DFT results

Within r²SCAN+rVV10, the band of the torsion of OH bonded to Si (mixed with the torsion of OH bonded to B; one mode per cell) at the reacting site before the step B-O-H* + HfCl4 → B-O-HfCl3* + HCl (earlier: BCl3 binds at O-H and loses Cl as HCl, then H2O replaces the grafted group's Cl with OH, releasing HCl (twice)) on α-cristobalite SiO₂(101) surface with 4.9 single silanol groups per nm² (1.6 nm² supercell) (remark: such values missed their lab check in r2SCAN+rVV10) is found to have a harmonic wavenumber of 559 cm-1.